Simulation summary

Formula & Space group & System & Method & Remark & Result \\
\hline
oxygen interstitial close to the amorphous Hf$_{0.5}$Zr$_{0.5}$O$_2$/amorphous SiO$_2$ interface & - & 4.0 Å into the amorphous Hf0.5Zr0.5O2 from interface 1, bonded to 3 Hf + 1 O at charge +2, bonded to 1 Hf + 1 Si at charge -2 & HSE06 & one site in one model; includes a wider rearrangement of the stack; the defect moves or rebonds away from this site; not converged with the cell's size; its depth differs with its charge; this method missed its lab check; includes rebonding & ΔQ (0/-2) 33.3 amu^½ Å \\
cuprite (Cu$_2$O) & - & hydrogen interstitial (H$_\text{i}$), net spin 1 μB at charge 0 and 0 μB at charge -1, in a metastable form at charge -1 & DD-r²SCAN & - & ΔQ (0/-1) 1.96 amu^½ Å; ΔR$_{max}$ between charge states 0 and -1 0.08 Å \\
HfZrO4 & Pc & vacancy of O next to a vacancy of O, on the O site with 2 Hf + 1 Zr neighbours at a mean 2.11 Å and the O site with 2 Hf + 2 Zr neighbours at a mean 2.19 Å, net spin 1 μB at charge +3 and 0 μB at charge +2, in a metastable form at charge +3 & HSE06 & one charge is never the lowest (negative U); the pair isn't bound at some charges & ΔQ (+3/+2) 2.71 amu^½ Å; ΔR$_{max}$ between charge states +3 and +2 0.11 Å \\
alpha-quartz SiO$_2$ & - & lithium–nitrogen defect pair (Li$_\text{i}$–N$_\text{O}$), net spin 1 μB at charge -1 and 0 μB at charge -2, in a metastable form at charge -2 & r2SCAN & one charge is never the lowest (negative U); the pair isn't bound at some charges & ΔQ (-1/-2) 5.04 amu^½ Å; ΔR$_{max}$ between charge states -1 and -2 0.63 Å \\